Task: estimate the PBE+rVV10L result for In<sub>2</sub>AlGaS<sub>2</sub>Se<sub>2</sub> in Pm, #6 (remark: doubtful: it includes the strain energy of another functional's geometry).
Answer: E<sub>mix</sub> (ref. InGaSSe and InAlSSe, both Pm) -11.06 meV/atom